{"formula": "amorphous Ga-Zn oxide (Ga:Zn = 1:1)", "case": "Ga atom (bonded to 4 O at 1.81 to 1.92 Å) (the 4th highest in coupling of 6 such), defect-free, quenched sample 3", "xc": "r²SCAN", "remark": "such values missed their lab check; a learned potential made the glass", "quadrupole interaction constant C_Q of the ⁷¹Ga nucleus [MHz]": -16.4, "electric field gradient asymmetry parameter": 0.62}
{"formula": "Pca2₁ Hf0.25Zr0.75O2 with 3.12% Si on the cation sites", "case": "cell relaxed to zero stress, single Zr24Hf7SiO64 SQS, lowest-energy polarization inversion path found with no imposed uniformity, 32 f.u.", "xc": "r²SCAN+rVV10", "remark": "not checked against measurements", "transition-state energy for polarization switching, relative to the initial polar state [meV per formula unit]": 7.6}
{"formula": "hydroxylated α-Al2O3(0001) surface with 15.3 bridging OH groups per nm²", "case": "band of the O-H stretch of hydrogen-bonded OH bonded to two Al (2 modes per cell) at the reacting site before the step O-H* + HfBr4 → O-HfBr3* + HBr, cell covering 1.4 square nanometres", "xc": "GGA-PBEsol", "remark": "not checked against measurements; rough, from few k-points", "in-plane IR intensity per cell (x + y) [km/mol]": 1400}
{"formula": "magnesium and zirconium co-doped GaN, hexagonal BN-like polymorph with planarity enforced, 8.33% and 8.33% of cation sites respectively", "case": "lattice-matched in plane to wurtzite (0001), biaxially strained by 0%, one SQS supercell (Ga40Mg4Zr4N48)", "xc": "HSE06 on r²SCAN+rVV10 geometries", "remark": "not checked against measurements", "total energy difference with respect to the wurtzite-phase film [meV per formula unit]": 435.1}
{"formula": "CH3OH(ads) → CH2OH(ads) + H(ads) on Ru(0001) at an O precoverage of 11.8 nm⁻²", "case": "1.02 nm² of surface per periodic cell", "xc": "RPBE//rev-vdW-DF2", "remark": "the barrier may be too high, as the path starts above the reactants' lowest state", "forward barrier Ea,fwd, referenced to the adsorbed reactant [eV]": 1.35, "reverse reaction barrier with respect to separately adsorbed products [eV]": 0.57, "apparent activation energy relative to the gas-phase reactant [eV]": 1.37, "difference in gas-referenced transition-state energy between the covered and clean surfaces (covered − clean) [eV]": 0.61}
{"formula": "cubic intermetallic PtAl2", "sg": "Fm-3m, #225", "case": "interstitial oxygen, lowest-energy site, O coordinated by 3 Al, host Pt atoms relaxed off their lattice sites, O supplied by H2O releasing H2", "xc": "r²SCAN", "remark": "not checked against measurements; the lowest interstitial has a host atom off its site, which may take a high barrier to reach; in the undisturbed crystal it would dissolve less, bind to vacancies more strongly and perhaps move faster", "solution energy without ZPE correction [eV]": 0.15, "heat of solution with zero-point correction [eV]": -0.09}
{"formula": "Si0.5Ge0.5(100)(2×1) with one Cl per dimer atom", "case": "etch step Cl(g) → Cl (on its neighbour Si), with none of the surface's bonds parted (the first reaction of Cl• near the Si-Si back bond of (*GeCl)(*Si)2SiCl), near the site: one Si atom starts bonded to Si at 2.35, Ge at 2.38, Ge at 2.40, Ge at 2.40 Å, 1.22 nm² cell", "xc": "RPBE//r²SCAN+rVV10", "remark": "r2SCAN+rVV10 missed its lab check on barriers; another bond may react more easily; its electronic state is in doubt; one random arrangement of the alloy; semilocal DFT tends to lower or remove radicals' barriers; the etchant has already bound at the start; the saddle may be that of another motion; without the halogen atom's spin-orbit coupling", "transition-state energy relative to the separated reactants [eV]": -1.01}
{"formula": "amorphous indium gallium oxide with an atomic In:Ga ratio of 1:5", "case": "Ga atom (neighbours O at 1.89, 1.93, 1.93 and 2.14 Å; H at 1.65 Å; nearest metal Ga at 2.89 Å; 1.65 Å from the defect) at an O vacancy holding one H (charge +1; as H on metal; the missing O was bonded to 1 In and 2 Ga; nearest metals Ga at 2.0 Å, In at 2.1 Å, Ga at 3.0 Å, Ga at 3.1 Å and Ga at 3.6 Å)", "xc": "HSE06 ΔSCF on r²SCAN geometries", "remark": "not checked against measurements; a learned potential made the glass; without the cell's charged background, about 0.2 eV higher per unit of positive charge", "ΔBE(Ga 2p) relative to the Ga mean in the defect-free film [eV]": 0.82}
{"formula": "a bilayer of PtSSe (S-Pt-Se from the bottom) on PtS2 in AbC BcA stacking", "case": "sites lettered from the bottom, anions in capitals, strained to a common lattice", "xc": "r²SCAN+rVV10", "remark": "not checked against measurements", "VB maximum position w.r.t. the vacuum above the slab (at 0.25 of the Γ→K segment) [eV]": -5.446, "projected weight of the highest-energy valence band state on layer 1 from the bottom [%]": 42, "projected weight of the highest-energy valence band state on layer 2 from the bottom [%]": 58, "EC − E_vac,top at 0.73 of the Γ→K path [eV]": -4.256, "fraction of the CBM state localized on layer 1 from the bottom [%]": 23, "fraction of the CBM state localized on layer 2 from the bottom [%]": 77}
{"formula": "gas-phase electron-impact dissociative ionization GeF4(NH3) + e⁻ → F⁺ + GeF3(NH3) + 2e⁻", "xc": "CCSD(T)//ωB97X-D3(BJ)", "remark": "not checked against measurements", "minimum energy thermochemically required for the reaction at 0 K [eV]": 22.85}
{"formula": "α-MoTe2", "case": "molybdenum-site zinc, chemical potentials referenced to the elemental phases", "xc": "r²SCAN+rVV10 with HSE06 band edges", "remark": "not converged with the cell's size; not checked against measurements", "defect formation energy with EF halfway between the VBM and CBM [eV]": 3.02, "preferred defect charge q with the electron chemical potential at mid-gap [e]": 0.00}
{"formula": "RuAl(110)/FE-Hf0.5Zr0.5O2(001) (Pca2_1)/RuAl(110) junction at zero bias (short circuit)", "case": "8 cation planes thick, ordered alloy, CsCl-type RuAl strained to fit the film, abrupt single-domain model, polarization counted from cubic fluorite, with 1/2 O added and 1/2 H added for each outermost cation at its top interface, polarized toward the top interface", "xc": "PBEsol on r²SCAN+rVV10 geometries", "remark": "not checked against measurements; includes any change in the interface's reconstruction", "uncorrected OH incorporation energy at the interface, relative to the stoichiometric interface and to O2 and H2 at 0 K [eV per OH added]": -4.28}
{"formula": "gas-phase reaction Ga(Me-amd)3 + H2O → Ga(OH)(Me-amd)2 + HMe-amd", "case": "Me-amd: N,N'-dimethylacetamidinato", "xc": "transition-state theory on ωB97M(2)//PBE0-D3(BJ)", "remark": "not checked against measurements; the saddle lies below the separated products; the reactants first form a complex; the barrier from the reactants' complex may be much higher", "base-10 logarithm of the per-molecule reaction rate in s⁻¹ at 200 °C and p(co-reactant) = 100 Pa": 5.5, "base-10 logarithm of the per-molecule reaction rate in s⁻¹ at 300 °C and p(co-reactant) = 100 Pa": 4.7, "base-10 logarithm of the per-molecule reaction rate in s⁻¹ at 400 °C and p(co-reactant) = 100 Pa": 4.2}
{"formula": "gas-phase silyl group transfer between NiCl2 and Si2Cl6 producing Ni(SiCl3)Cl and SiCl4", "xc": "transition-state theory with Eckart tunneling on PW6B95-D3(BJ)//ωB97X-D3(BJ)", "remark": "not checked against measurements; needs a change of spin, so may be far slower", "log₁₀ k∞ at 100 °C (triplet PES, k∞ in cm³ molec⁻¹ s⁻¹)": -22.5, "log₁₀ k∞ at 200 °C (triplet PES, k∞ in cm³ molec⁻¹ s⁻¹)": -20.7, "log₁₀ k∞ at 300 °C (triplet PES, k∞ in cm³ molec⁻¹ s⁻¹)": -19.5, "log₁₀ k∞ at 400 °C (triplet PES, k∞ in cm³ molec⁻¹ s⁻¹)": -18.6}
{"formula": "amorphous gallium zinc oxide with an atomic Ga:Zn ratio of 5:1", "case": "O atom (of a hydroxyl; neighbours Ga at 1.87 Å (which has 4 O), Zn at 2.01 Å (4 O), Zn at 2.19 Å (5 O); H at 1.027 Å; 1.03 Å from the defect) at interstitial H (charge -1; as a hydroxyl; nearest metals Ga at 2.4 Å, Zn at 2.5 Å, Zn at 2.5 Å, Ga at 2.6 Å and Ga at 2.7 Å)", "xc": "LAK on r²SCAN geometries", "remark": "such values missed their lab check; a learned potential made the glass; metals trap two of the electrons; includes a lasting rearrangement of the glass", "electric quadrupole coupling constant C_Q of the O-17 nucleus [MHz]": -3.53, "electric field gradient asymmetry parameter": 0.43}
{"formula": "neutral hydrolysis of the Si–O bond in the Zr silicate model cluster SiF3-OZr(OH)3 in water", "case": "3 additional explicit water molecules, pure water, associative mechanism", "xc": "LC-ωPBE-D3(BJ)/SMD//B3LYP-D4", "remark": "this method missed its lab check; the change with temperature is unreliable; the metal has fewer neighbors than in many solids, so may react far more easily than its film; the metal may hold too few waters; forms with a further bridge, which can be much lower, were left out", "base-10 logarithm of the per-bond Eyring rate (s⁻¹) in neat water at 80 °C": 5.8, "base-10 logarithm of the per-bond Eyring rate (s⁻¹) in neat water at 160 °C": 6.9}